DFT results

With optB88-vdW//rev-vdW-DF2, we obtain for the elementary step AlH(CH3)Br* + * → Al(CH3)Br* + H* on Al3Ta(110) with Al termination (remark: this method puts whole depositions too far uphill) a reaction energy (each species adsorbed separately) of 0.66 eV.

Calculations on an O atom (neighbours Ga at 1.84 Å (which has 4 O), Zn at 1.94 Å (4 O), In at 2.06 Å (3 O); 2.83 Å from the defect) at an O vacancy holding one H (charge 0; as H on metal; the missing O was bonded to 2 In and 2 Zn; nearest metals Zn at 1.9 Å, In at 2.0 Å, In at 2.5 Å, Zn at 2.8 Å and In at 3.5 Å) in amorphous InGaZnO4 cooled from the melt at 270 K/ps with DFT-r2SCAN (remark: not checked against measurements; a learned potential made the glass; this form is never the stable one in HSE06) yield an isotropic ¹⁷O hyperfine coupling of -50.7 MHz, a principal ¹⁷O hyperfine value (smallest in size) of -36.4 MHz, a principal ¹⁷O hyperfine value (middle in size) of -37.3 MHz and a principal ¹⁷O hyperfine value (largest in size) of -78.4 MHz.

With r2SCAN+rVV10, we obtain for Mo(C6H6)2 adsorbed on a full inhibitor layer of acetylacetone (enol) (bound by Hacac → C5H7O2* + ½ H2; 3.3 per nm²) on pristine Mo(110) (1.54 nm² supercell) (remark: not checked against measurements; a structure isn't fully relaxed) a molecular adsorption energy (negative if bound) of -0.57 eV.

Calculations on Ir(211) with adsorbed CH3CH with optB88-vdW//rev-vdW-DF2 (remark: the same calculation in rev-vdW-DF2 missed its lab check) yield a formation energy (against CH4(g) and H2(g)) of 0.55 eV.

Calculations on a C substitutional on Ge in zinc-blende Ge0.5Si0.5 (modeled as ordered, uncharged defects at 1E20/cm³) with r2SCAN + T-matrix and Boltzmann transport (remark: this method missed its lab check; the real, disordered material conducts heat much less well) yield a lattice thermal conductivity at 200 K of 106 W/(m K), a lattice thermal conductivity at 400 K of 58.8 W/(m K) and a lattice thermal conductivity at 600 K of 41.9 W/(m K).

Calculations on a pair made of a N vacancy defect and an In substitutional on Ga in wurtzite GaN [P6_3mc] (μ_tot(q = +3) = 0 μB, μ_tot(q = +2) = 1 μB) with DFT-r2SCAN (remark: one charge would lose its carrier to a band; such barriers missed their lab check, and real ones can be far lower) yield a classical capture barrier from the configuration-coordinate curves (hole capture at charge +2) of 0.54 eV.

Calculations on the gas-phase dissociation Hhfac → CF3C(OH)CHCO + CF3 (parent molecule: hexafluoroacetylacetone (enol)) with ωB97M-V//ωB97X-D3(BJ) (remark: not checked against measurements) yield a bond dissociation energy at 0 K of 3.81 eV.

Calculations on polar orthorhombic (Pca21) HfO2 with N on 3.12% of the anion sites and F on 3.12% of the anion sites (unstrained Hf32O60N2F2 supercell) with DFT-PBEsol yield a mean static permittivity (at fixed strain) of 22.0, a static permittivity along the long axis a (at fixed strain) of 19.9, a static permittivity along b (at fixed strain) of 23.5 and a static permittivity along the polar axis c (at fixed strain) of 22.7.

With r2SCAN+rVV10//rev-vdW-DF2, we obtain for the dissociation of adsorbed AlH(N(CH3)3) into adsorbed AlH and adsorbed N(CH3)3 on W(110) (remark: this method puts whole depositions too far uphill) a reaction energy (each species adsorbed separately) of 0.57 eV.

Calculations on missing oxygen atom in amorphous In-Zn oxide with an In-to-Zn atomic ratio of 1:5 (sample #5, 150 atoms) with HSE06 (relaxed in HSE06) + transition-state theory with r2SCAN prefactors (remark: a learned potential made the glass; not checked against measurements; the highest saddle's energy is only estimated) yield an activation energy of the defect's diffusivity (charge +2, 100 to 400 °C) of 1.35 eV and a log10 of the diffusivity's Arrhenius prefactor in cm²/s (charge +2, 100 to 400 °C) of -0.5.

With CCSD(T)//PBE0-D3(BJ), we obtain for the gas-phase reaction Al(CH3CH(CH2)CH3)2(Me-amd) → Al(CH3CH(CH2)CH3)(Me-amd) + CH3CH(CH2)CH3 (Me-amd: N,N'-dimethylacetamidinate) (remark: not checked against measurements) a reaction enthalpy at 298 K of 340.0 kJ/mol.

Calculations on a silicon dangling bond with two silicon back bonds and one oxygen back bond near the interface of lanthanum-doped HfO2 on SiO2/Si(001) (0.4 Å into the Si from interface 4, the lower (001) face of Si against SiO2, total charge 0, reaction: Si• + H2 → Si-H + H) with DFT-r2SCAN (remark: one path at one site in one model; the released atom ends up bonded, not free; the same calculation in HSE06 missed its lab check) yield an energy of the initial state relative to the neutral dangling bond alone and H2 in the gas of -0.04 eV, an energy of the transition state relative to the neutral dangling bond alone and H2 in the gas of 0.99 eV, an energy of the final state relative to the neutral dangling bond alone and H2 in the gas of -0.55 eV and a reaction energy from separated reactants to separated products of 1.00 eV.

Calculations on the reaction O-[C3H9Si]* + Mo(NMe2)4 → O-Mo(NMe2)3* + [C3H9Si]NMe2 (Mo(NMe2)4 = tetrakis(dimethylamido)molybdenum) at a full inhibitor layer of (dimethylamino)trimethylsilane (bound by SiMe3(NMe2) + H* → SiC3H9* + C2H7N; 2.7 per nm²), less one molecule per cell, on amorphous Al2O3 with 7.2 OH per nm² (1.11 nm² cell, gas at 10 Pa) with transition-state theory on optB88-vdW//r2SCAN+rVV10 (remark: not checked against measurements; an unconfirmed saddle; one patch of a glass that a learned potential made; the slab has a lower form; with estimated vibrations) yield a log10 of the rate constant of the reaction from the adsorbed state in s⁻¹ (250 °C) of -9.1.

With RPBE//rev-vdW-DF2, we obtain for atomic H adsorbed on Ru(0001) precovered with 2.0 tmm per nm² (1.02 nm² cell, tmm: trimethylenemethane) (remark: the same calculation in rev-vdW-DF2 missed its lab check on clean surfaces) a formation energy (against H2(g)) of -0.46 eV and a change in adsorption energy from the clean surface (positive if weaker) of 0.01 eV.

Calculations on an unsupported 8-cation-layer Hf0.5Zr0.5O2 (110) slab cleaved from the monoclinic P21/c phase (Hf and Zr planes interleaved one by one, 1×2 periodic cell, both faces bare) with r2SCAN+rVV10 (remark: this method missed its lab check) yield a change from the bulk in the spacing between cation layers 1 and 2 (counted from the face with the higher vacuum level) of -16.8 %, a change from the bulk in the spacing between cation layers 2 and 3 (counted from the face with the higher vacuum level) of 7.5 %, a change from the bulk in the spacing between cation layers 3 and 4 (counted from the face with the higher vacuum level) of -5.3 %, a change from the bulk in the spacing between cation layers 4 and 5 (counted from the face with the higher vacuum level) of 3.1 %, a change from the bulk in the spacing between cation layers 5 and 6 (counted from the face with the higher vacuum level) of -5.4 % and a change from the bulk in the spacing between cation layers 6 and 7 (counted from the face with the higher vacuum level) of 7.3 %.

Calculations on missing oxygen atom in amorphous In-Zn oxide with an In-to-Zn atomic ratio of 2:1 (averaged over samples, E_F at the CBM, relative to ½O2) with DD-PBE0 (remark: a learned potential made the glass; not checked against measurements) yield a formation energy at the most stable site (charge +2) of 1.80 eV and a formation energy at the most stable site (charge 0) of 2.31 eV.

Calculations on a Sb substitutional on Zn in wurtzite ZnO (charge +3, atom: O with 1 Sb at 1.93 Å and 3 Zn at 2.08 to 2.16 Å, 1.9 Å from the defect) with HSE06 ΔSCF on r2SCAN geometries (remark: such values missed their lab check) yield a core-level O 1s binding-energy shift (relative to the perfect crystal) of 2.49 eV.

Calculations on AlN (wurtzite), Zn content 16.7% and Si content 16.7% of cation sites ((0001)-oriented film at -2% biaxial strain, single Al32Zn8Si8N48 special quasirandom structure) with HSE06 on r2SCAN+rVV10 geometries (remark: this method missed its lab check) yield a calculated band gap (counting any defect levels) of 4.0 eV.

Calculations on a Si atom (in Cl2HSi; bonded to H and 2 Cl, and to O of the surface) of reacted SiHCl3 (split into Cl2HSi (on O and Zr) and Cl (on Zr)) on clean m-ZrO2(-111) (surface coverage 0.75 nm⁻²) with HSE06 ΔSCF on r2SCAN+rVV10 geometries (remark: its lab check passed, but had no case like this; other products may be lower) yield a core-level Si 2p3/2 binding energy (from the vacuum level of the adsorbate-free surface, calibrated to one measured line) of 108.31 eV.

With HSE06 on r2SCAN geometries, we obtain for an O atom (bonded to 1 In, 2 Ga and 1 Zn; 3.00 Å from the defect) at an O vacancy (charge 0; the missing O was bonded to 1 In and 2 Ga; nearest metals Ga at 1.6 Å, Ga at 1.7 Å, In at 2.0 Å, Ga at 3.0 Å and Ga at 3.3 Å) in amorphous mixed oxide of indium, gallium and zinc in the atomic proportions 1:4:1 (remark: such values missed their lab check; a learned potential made the glass) a quadrupole coupling C_Q of ¹⁷O of -3.39 MHz.

With rev-vdW-DF2, we obtain for SiHOC(CH3)(CHC(CH3)(O)) adsorbed on the Rh(211) surface (remark: a bond is so stretched that an adsorbate may be little more than its pieces; some starts fell apart, so it may be short-lived) a shortest bond from adsorbate O to surface Rh of 2.11 Å, a shortest bond from adsorbate C to surface Rh of 2.17 Å, a shortest bond from adsorbate Si to surface Rh of 2.32 Å, a shortest bond from adsorbate H to surface Rh of 1.65 Å, a longest C-C bond length within the adsorbate of 1.51 Å and a longest C-O bond length within the adsorbate of 1.39 Å.

Calculations on B in place of one Si atom 4.4 Å below the Co/Si-terminated CoSi(100) surface with r2SCAN+rVV10 on rescaled rev-vdW-DF2 geometries (remark: the same calculation in rev-vdW-DF2 missed its lab check on pure metals; the slab may have a lower magnetic state; the clean slab may be magnetic) yield a substitution energy (B taken from gaseous BH3 minus 3/2 H2, Si returned to solid Si) of 0.56 eV.

With r2SCAN+rVV10, we obtain for HfCl4 adsorbed on a full inhibitor layer of trimethoxy(propyl)silane (bound by Si(nPr)(OMe)3 + H* → SiC5H13O2* + CH4O; 2.8 per nm²), less one molecule per cell, on amorphous SiO2 with 4.1 OH per nm² (1.45 nm² cell) (remark: one patch of a glass that a learned potential made; the slab has a lower form) a shortest distance from the molecule's Hf to the surface's O of 2.23 Å, a height of the precursor's Hf above the undisturbed layer's top heavy atom of -2.6 Å and a net Bader charge of the adsorbed molecule of -0.07 e.

With ωB97X-D3(BJ), we obtain for the gas-phase transition state leading from NH3 and cyclic OSiH2OSiH2OSiH2 to NH2SiH2OSiH2OSiH2OH (singlet path; second reactant: a molecular model of a siloxane ring of three Si; surface modeled: silica) a Si-N distance (forming bond) of 1.86 Å and a Si-N Mayer bond order (forming bond) of 0.82.

Calculations on the gas-phase dissociation SiH2(NMe3) → SiH2 + NMe3 with r2SCAN-D4//ωB97X-D3(BJ) (remark: not checked against measurements) yield a bond dissociation energy at 0 K of 1.49 eV.

Calculations on the etch step (*Ge)GeF3 + HCl(g) → *GeH + GeClF3(g) (HCl breaking the last Ge-Ge back bond; once the site has reacted with 2 HF) on Ge(100)-(2×1), with one H on each dimer atom (1.28 nm² cell) with RPBE//r2SCAN+rVV10 (remark: r2SCAN+rVV10 missed its lab check on barriers; may include the relief of strain in an etched pit; other bonds change too) yield a reverse barrier (from an intermediate) of 0.56 eV.

With CCSD(T)//ωB97X-D3(BJ), we obtain for the gas-phase protolysis HfI4 + HCl → HfClI3 + HI (remark: the same calculation in ωB97M-V missed its lab check on transition metals' reaction enthalpies) a reaction enthalpy at 298 K of -9.9 kJ/mol.

With HSE06 (partly with r2SCAN force constants) + T-matrix and Boltzmann transport, we obtain for Fe on C's site in 4H-SiC [P63mc] (4H polytype, quasi-cubic (k) C site, neutral, Fe relaxed off the site, like an interstitial beside a vacancy, 1e20 defects/cm³) (remark: the same calculation in r2SCAN missed its lab check; from a small supercell, whose images affect the defect strongly) a mean phonon-defect scattering rate from the mass change alone (2 THz) of 0.19 ns⁻¹, a mean phonon-defect scattering rate from the mass change alone (3 THz) of 1.1 ns⁻¹, a mean phonon-defect scattering rate from the mass change alone (4 THz) of 4.7 ns⁻¹, a mean phonon-defect scattering rate from the mass change alone (6 THz) of 61 ns⁻¹, a mean phonon-defect scattering rate from the mass change alone (8 THz) of 120 ns⁻¹ and a mean phonon-defect scattering rate from the mass change alone (12 THz) of 49 ns⁻¹.

Calculations on HfSi [Pnma] (0.2 at% Si above stoichiometry) with RPBE + transition-state theory with r2SCAN vibrations (remark: the same calculation in r2SCAN missed its lab check on diffusion in compounds; a lower path may exist) yield a Arrhenius activation energy at 300 °C of the net-transport (not tracer) diffusivity of Si (along c) of 3.30 eV, a log10 of the net-transport (not tracer) diffusivity of Si in cm²/s at 100 °C (along c) of -50.2, a log10 of the net-transport (not tracer) diffusivity of Si in cm²/s at 300 °C (along c) of -34.7 and a log10 of the net-transport (not tracer) diffusivity of Si in cm²/s at 400 °C (along c) of -30.4.

With DFT (LDA), we obtain for polar orthorhombic HfO2 (space group 29) with cation-site Er at 6.25% and compensating O vacancies on 1.56% of the O sublattice ((001)-oriented film at 0% biaxial strain, single Hf30Er2O63 special quasirandom structure) (remark: not checked against measurements) a lattice constant a of 5.193 Å, a lattice constant b of 4.991 Å and a lattice constant c of 5.025 Å.

Calculations on gaseous GeCl2(NEt2) (name: dichloro(diethylamido)germanium) with PBE0-D3(BJ)//ωB97X-D3(BJ) (remark: not checked against measurements) yield a vertical ionization energy of 7.98 eV, a vertical electron affinity of 1.98 eV, an adiabatic electron affinity of 2.88 eV and an anion vertical detachment energy of 3.58 eV.

Calculations on Si–Si bond scission by HF2⁻ in water for the silicon model cluster SiH(SiH3)(OH)–SiH3 (3 extra explicit H2O, [etchant] = 1 M, associative pathway) with r2SCAN-D4/SMD//B3LYP-D4 (remark: this method missed its lab check) yield a Gibbs energy of the reactant complex relative to the separated reactants (25 °C) of 13.8 kJ/mol, a Gibbs energy of the first transition state relative to the separated reactants (Si-F forms and 2 H transfers, 25 °C) of 46.9 kJ/mol, a Gibbs energy of the first intermediate relative to the separated reactants (adduct, 25 °C) of 35.7 kJ/mol, a Gibbs energy of the second transition state relative to the separated reactants (Si-Si breaks, 25 °C) of 59.3 kJ/mol, a Gibbs energy of the second intermediate relative to the separated reactants (with the bond broken and a new group on the center, 25 °C) of 56.2 kJ/mol and a Gibbs energy of the third transition state relative to the separated reactants (2 H transfers, 25 °C) of 52.3 kJ/mol.